bare Ru(0001) versus hydroxylated monoclinic ZrO2(-111), with 4.5 bridging OH per nm², initial uptake of bis(ethylcyclopentadienyl)ruthenium after the inhibitor (dimethylamino)trimethylsilane (100 Pa; a full layer wherever it stays), precursor at 10 Pa | transition-state theory on r²SCAN+rVV10 (no better than guessing on published processes) (remark: this method missed its lab check on sticking probabilities; first steps on ideal surfaces, not a film's selectivity; this approach missed its lab check on selectivity; uptake on Ru(0001) is rough) | log10 of the Ru(0001)/ZrO2 uptake rate ratio at 150 °C: 66.1